First-principles data

We ran GFN1-xTB (tight binding) on Si$_4$GeC$_3$ (P3m1) (remark: doubtful: the cell and its end members may not have kept one structure) and found that its SiC–SiGe mixing energy (P63mc endmembers as reference) is 177.7 meV atom⁻¹.